Relaxed structures from a DFT study of the aqueous cleavage of the Si-H bond of Si(CH3)3-H (a cluster model of hydrogen-rich SiC or SiCO) by water; 3 further explicit waters

They can include metastable forms and fragments. Learned potentials proposed many of the starting structures.

The reactants' complex (3 C, 18 H, 4 O and 1 Si atoms, singlet), relaxed in B3LYP-D4 in a continuum of water:
26
pbc="F F F"
C -1.725 1.768 -0.598
Si -2.164 0.094 0.123
C -2.326 -1.18 -1.242
C -0.879 -0.451 1.374
H -3.483 0.213 0.821
O 1.81 1.884 0.253
O 2.853 -0.061 1.902
O 2.417 -1.947 -0.054
O 1.585 0.027 -1.772
H -0.791 1.702 -1.178
H -2.519 2.132 -1.272
H -1.58 2.519 0.197
H -1.369 -1.283 -1.783
H -2.594 -2.17 -0.838
H -3.098 -0.888 -1.973
H -0.746 0.305 2.166
H 0.094 -0.601 0.881
H -1.169 -1.401 1.852
H 2.149 1.247 0.93
H 0.932 2.145 0.568
H 2.72 -0.808 1.267
H 2.289 -0.273 2.66
H 2.118 -1.309 -0.75
H 3.225 -2.349 -0.407
H 1.594 0.753 -1.099
H 0.656 -0.068 -2.028

The products' complex (3 C, 18 H, 4 O and 1 Si atoms, singlet), relaxed in B3LYP-D4 in a continuum of water:
26
pbc="F F F"
C -1.557 2.039 0.248
Si 0.05 1.148 0.555
C 1.158 2.105 1.714
C 0.944 0.78 -1.043
H -2.587 -0.328 -3.009
O 1.654 -2.107 1.52
O 0.785 -3.277 -0.81
O -1.653 -2.067 -0.416
O -0.382 -0.309 1.278
H -2.213 1.45 -0.413
H -1.373 3.012 -0.236
H -2.096 2.224 1.192
H 0.648 2.32 2.667
H 1.457 3.065 1.262
H 2.077 1.537 1.938
H 1.232 1.713 -1.557
H 0.306 0.196 -1.727
H 1.862 0.2 -0.855
H 2.518 -1.684 1.394
H -1.986 -1.565 -1.175
H 1.208 -2.912 -1.602
H -0.113 -2.861 -0.782
H 0.371 -0.93 1.456
H -1.293 -1.385 0.203
H -2.477 0.191 -2.462
H 1.459 -2.556 0.659

An intermediate (3 C, 18 H, 4 O and 1 Si atoms, singlet), relaxed in B3LYP-D4 in a continuum of water:
26
pbc="F F F"
C 0.045 -0.939 -2.041
Si 0.872 -0.061 -0.638
C 1.016 1.772 -0.85
C 2.451 -0.862 -0.086
H -2.724 1.777 -2.258
O -0.263 -0.244 0.691
O -2.922 1.252 0.154
O 0.183 0.891 2.906
O -1.397 -2.473 1.038
H 0.699 -0.918 -2.928
H -0.153 -1.993 -1.79
H -0.907 -0.451 -2.305
H 0.053 2.211 -1.152
H 1.76 1.998 -1.632
H 1.349 2.254 0.084
H 3.216 -0.775 -0.875
H 2.841 -0.377 0.824
H 2.297 -1.932 0.127
H -0.075 0.224 1.599
H -1.413 -2.742 1.971
H -2.833 1.465 -0.841
H -2.092 0.793 0.366
H -0.069 1.83 2.884
H 1.129 0.889 3.125
H -2.33 -2.43 0.769
H -0.732 -1.158 0.856
